DFT results

formula & space group & theory & shear modulus [GPa] & Young's modulus (Y) [GPa] \\
\hline
TiTaNi & Fddd & DFT (PBE) & 51.1 & 140 \\
cubic ScZrAl4 & F-43m, no. 216 & DFT (r2SCAN) & 95 & 221 \\
SrZnCl4 & I41/a & DFT (r2SCAN) & 15 & 40 \\
orthorhombic Cr3BC & Cmcm, no. 63 & DFT (r2SCAN) & 168.3 & 397 \\
LuCuSe2 & P3m1 & DFT (r2SCAN) & 32 & 83 \\
tetragonal Ti4MoBeTe2 & I4/mcm, no. 140 & DFT (r2SCAN) & 66 & 170 \\
cubic CoBe5 & F-43m, no. 216 & DFT (r2SCAN) & 145 & 332 \\
monoclinic RbRh(SO4)2 & C2/m, no. 12 & r2SCAN+rVV10 & 26 & 66 \\
hexagonal PtNbSe2 & P6_3/mmc, no. 194 & DFT (r2SCAN) & 48 & 126 \\
Zr3CP & Cmcm & DFT (r2SCAN) & 104 & 259 \\
orthorhombic Al4CO4 & Cmc2_1, no. 36 & DFT (r2SCAN) & 73.1 & 186 \\
ErTa2B6 & P6/mmm & DFT (PBE) & 214.1 & 501 \\
WMoReB6 & P3m1 & DFT (r2SCAN) & 249 & 597 \\
tetragonal CaAgAuAl2 & P4/nmm, no. 129 & DFT (r2SCAN) & 25 & 69 \\
3R-AgInO2 & - & r2SCAN+rVV10 & 30 & 84 \\
orthorhombic Gd2Ni3B6 & Cmmm, no. 65 & DFT (r2SCAN) & 143 & 344 \\
tetragonal NaBrF4 & I4/mcm, no. 140 & DFT (r2SCAN) & 17.1 & 44 \\
triclinic CoFeO2(OH)2 & P-1, no. 2 & DFT (r2SCAN) & 116 & 287 \\
L12 NbRh3 & - & DFT (PBE) & 149 & 374 \\
rhombohedral Ni6Fe3Se4S4 & R3m, no. 160 & DFT (PBE) & 57 & 146 \\
trigonal LiCuI2 & P3m1, no. 156 & r2SCAN+rVV10 & 9 & 24 \\
orthorhombic HfCoGa & Pnma, no. 62 & DFT (PBE) & 41.1 & 113 \\
Ag3Al & Pm-3m & DFT (r2SCAN) & 24 & 67 \\
trigonal HgPd2Te3 & P-3m1, no. 164 & r2SCAN+rVV10 & 19 & 52 \\